First-principles data

compound; space group; system; functional; volume [Å³/atom]
tetragonal Zn₂EuGe₂; #139; at a pressure of 0.5 GPa; PBE; 19.9
In4PAs3; Cmmm; -; SevenNet-l3i5 (machine-learned potential); 23.2